DFT results

DFT (r2SCAN) gives the zinc mercury tungsten oxide ZnHgWO₄ (Cc) a mass per unit volume of 8.196 g/cm^3, an average nearest-neighbor distance ⟨d_NN⟩ of 1.933 Å, a lattice parameter a of 8.402 Å, a unit-cell edge length b of 11.22 Å, a lattice parameter c of 4.861 Å and a β (conventional cell) of 114.7 deg. hybrid DFT (HSE06) predicts that the yttrium tungsten oxide YWO₄ (Cmmm) (remark: doubtful: a missing or small moment may come from starting with too little spin, or none) has a DOS within ~0.2 eV of E_F of 0.345 states/eV per atom. B3PW91 predicts that AgHg₂BSe₂S₂ (Pmn2₁) (remark: doubtful: it includes the strain energy of another functional's geometry) has an E_mix (ref. AgHg₂BS₄ and AgHg₂BSe₄, both Pmn21) of -7.587 meV atom⁻¹. vdW-DF-C09 gives MnPd5 (Cmmm) a DOS within ~0.2 eV of E_F of 1.149 states/eV per atom, a spin polarisation near the Fermi level of 8.93 % and a max. atomic spin moment m_s of 3.843 Bohr magnetons. AM05 gives the rubidium sodium hafnium sulfide Rb₂Na₂HfS₄ (C222) (remark: doubtful: it includes the strain energy of another functional's geometry) a formation energy of -1.25 eV per atom. When Mg2GeO4 (spinel, Fd-3m) is measured, the optical gap is 5.1 eV (film, spectroscopic ellipsometry). HISS gives Mg2GeO4 (Fd-3m) a calculated direct band gap of 6.609 eV. PET-OMAD-S (machine-learned potential) predicts that PbCd₅Te₅S (R3) has an elastic stiffness constant C44 of 10.05 GPa, a highest Γ-point phonon frequency of the simulation cell of 260.0 cm⁻¹, an E_mix (ref. PbCd₅S₆ and PbCd₅Te₆, both R3) of 16.14 meV atom⁻¹, a ν_VRH of 0.389, a polycrystalline P-wave velocity of 2.841 km/s and a S-wave velocity of the polycrystalline material of 1.213 km/s. hybrid DFT (HSE06) predicts that the barium magnesium sulfide Ba₄MgS₅ (R3̄m) has a V/N of 29.4 Å³/atom.